DFT results

* bare cubic TaN(100), distorted, HfI4 adsorbed, 1.54 nm² cell: r²SCAN+rVV10 (remark: the ideal slab's distortion is peculiar to this cell) shortest adsorbate–surface Hf–N distance (Hf of the adsorbate, N of the surface) 2.07 angstrom, shortest adsorbate–surface I–Ta distance (I of the adsorbate, Ta of the surface) 2.88 angstrom, Δd_max(Hf–I)/d0 upon adsorption 8 %, net Bader charge on the adsorbed molecule -0.50 e